GeS2 (P42/nmc) was studied in PBE+D3(BJ) (remark: doubtful), where its orientationally averaged electronic relative permittivity ε_r,∞ equals 6.510 and its mean long-wavelength refractive index equals 2.551. As measured, GeS2 (amorphous) has a refractive index of 2.2 (at 589 nm).